First-principles data

Formula & Symmetry & Functional & ΔEf [eV per atom] \\
\hline
KBa₂Co₃O₆ & Fmm2 & PBE+U & -1.87 \\
ScSi2NbO8 & I-4m2 & LAK & -3.21 \\